Calculated properties

Ba₂SrTe₃ [Immm, No. 71] was studied in r2SCAN + spin-orbit coupling, where its valence-band spin-splitting energy equals 0.00 meV, its spin-splitting parameter α of the valence band equals 0.00 eV Å, its spin splitting ΔCB equals 0.00 meV and its coefficient α of the linear-in-k spin splitting in the conduction band equals 0.00 eV Å.